Calculated properties

Q: What does DD-RSH-CAM give for Re on Cd's site in wurtzite CdSe [P63mc]?
A: The distance between Re and its nearest neighbor Se in the 0 charge state is 2.60 Å and the magnitude of the Re displacement from its lattice site for defect charge 0 is 0.03 Å.